Nb at the Σ19 (116) symmetric tilt grain boundary about [1-10] in bcc Mo, one segregated atom for every 0.61 nm² of boundary
functional: DFT-r2SCAN
remark: this method missed its lab check
segregation energy from a substitutional site in bulk Mo (negative if bound) (most stable site): -0.40 eV